Calculations on ScHfN₂ (space group P4/mmm) with r2SCAN meta-GGA yield a temperature coefficient of resistivity at 300 K of 0.47 % per K, a specific electrical resistance at 77 K of 0.78 μΩ·cm, a ρ_wire (8 nm, 300 K, best of three axes) of 19 μΩ·cm, a current-weighted electron mean free path at 300 K of 11 nm, a Drude scattering time τ at 300 K of 10 fs and an electronic thermal conductivity LσT at 300 K (Wiedemann–Franz) of 73 W/(m K).

With r2SCAN + SOC, we obtain for valence-band holes in benitoite-type KMgP₃O₉ a Seebeck coefficient (1e+18 cm⁻³ doping, 900 K) of 795 uV/K, a Seebeck coefficient (1e+19 cm⁻³ doping, 900 K) of 597 uV/K, a Seebeck coefficient (1e+20 cm⁻³ doping, 900 K) of 398 uV/K and a Seebeck coefficient (1e+21 cm⁻³ doping, 900 K) of 200 uV/K.

With HSE06 + SOC, we obtain for CdAlSbSe (space group R3m) a ni at 600 K of 3.2e+14 cm⁻³ and a ni at 900 K of 2.1e+16 cm⁻³.

With r2SCAN+rVV10, we obtain for alpha-platinum dioxide (space group P3̄m1) (600 K) a lattice thermal conductivity along the a axis within a single 100 nm grain of 77 W/(m K), a lattice thermal conductivity along the b axis within a single 100 nm grain of 77 W/(m K) and a c-axis κph within one 100 nm crystallite of 1.8 W/(m K).

Calculations on plumboselite (Pb₃O₂(SeO₃)) with r2SCAN+rVV10 and r2SCAN yield a k²_max (thickness-shear mode) of 4.3 %, a maximum e31,f of a clamped film of 0.61 C m⁻² and a max. energy harvesting FoM of 1.8 GPa.

With r2SCAN + SOC, we obtain for holes in Cs2NaHoCl6 (space group Fm-3m) a Seebeck coefficient (1e+18 cm⁻³ doping, 600 K) of 795 uV/K, a Seebeck coefficient (1e+19 cm⁻³ doping, 600 K) of 597 uV/K, a Seebeck coefficient (1e+20 cm⁻³ doping, 600 K) of 398 uV/K and a Seebeck coefficient (1e+21 cm⁻³ doping, 600 K) of 200 uV/K.

Calculations on rock-salt holmium nitride with HSE06 hybrid DFT yield an undoped Seebeck coefficient at 600 K in the density-of-states scattering model of -575 uV/K and an undoped Seebeck coefficient at 900 K in the density-of-states scattering model of -410 uV/K.

With r2SCAN+U, we obtain for NbVO₄ (space group C2/m) a specific heat capacity at constant volume cV (T = 298 K) of 0.536 kJ/(kg K).

With r2SCAN+rVV10 and r2SCAN, we obtain for HgIn₄P₄S (space group R3m) a position of the strongest Raman peak of 167 cm⁻¹, a Raman peak area percent (strongest line) of 39, a scattering efficiency of the strongest Raman-active phonon of 2100 ×10⁻⁹ per cm per sr, a combined scattering efficiency of all Raman-active modes of 5500 ×10⁻⁹ per cm per sr and an average electronic permittivity εel of 9.48.

With r2SCAN+U, we obtain for Ba₂CoF₆ (space group P1̄) (300 K) a 100 × F_cubic/F_harmonic at classical thermal displacements of 23, a four-phonon percentage of the total scattering rate of heat-carrying phonons of 18 and a percentage of lattice thermal conductivity from wave-like tunnelling of 31.

With r2SCAN meta-GGA, we obtain for Ca3Lu4O9 (space group R3) a strongest infrared line wavenumber of 360 cm⁻¹, an IR intensity of the most intense mode of 3733 km/mol, an infrared intensity sum of 12052 km/mol and a highest polar LO phonon frequency of 672 cm⁻¹.

Calculations on electrons in Cu2ZnGeSe4 (space group I-4) with r2SCAN + SOC (remark: The undoped crystal's own electrons and holes change the coefficient by 10 μV/K or more up to 10¹⁸ per cm³ at 600 K and up to 10¹⁹ at 900 K, and the second set's often at heavier doping and lower temperature too. Those values hang on the gap, and on giving electrons and holes the same relaxation time. r2SCAN usually makes a gap too narrow. HSE06 gives these bands a gap of 0.99 eV) yield a maximum PF/τ at 300 K of 4.2 ×10¹⁰ W/(m K² s), a maximum PF/τ at 600 K of 13 ×10¹⁰ W/(m K² s) and a maximum PF/τ at 900 K of 24 ×10¹⁰ W/(m K² s).

Calculations on HfGe(BO₃)₂ (space group R3̄) with r2SCAN meta-GGA yield a theoretical bandgap of 4.03 eV.

With r2SCAN meta-GGA, we obtain for SrMnPtO₆ (space group P312) a mean vibrational frequency of 362 cm⁻¹, a first-moment Debye temperature of 695 K, a largest frequency gap in the phonon band structure of 65 cm⁻¹, a zero-point vibrational energy of 67.4 meV/atom and a specific heat capacity at constant volume cV (T = 298 K) of 0.391 kJ/(kg K).

With r2SCAN + SOC, we obtain for valence-band holes in Rb₃TiF₇ (space group P4/mbm) (remark: The holes are so heavy that they may hop rather than move in bands, which the calculation assumes) a Seebeck coefficient (1e+18 cm⁻³ doping, 600 K) of 858 uV/K, a Seebeck coefficient (1e+19 cm⁻³ doping, 600 K) of 660 uV/K, a Seebeck coefficient (1e+20 cm⁻³ doping, 600 K) of 461 uV/K and a Seebeck coefficient (1e+21 cm⁻³ doping, 600 K) of 261 uV/K.

With r2SCAN+rVV10, we obtain for rubidium pentasulfide (Rb₂S₅) (space group P2₁2₁2₁) (300 K) a frequency ω at which the normalized cumulative κL reaches 50% of 26 cm⁻¹ and a frequency ω at which the normalized cumulative κL reaches 90% of 62 cm⁻¹.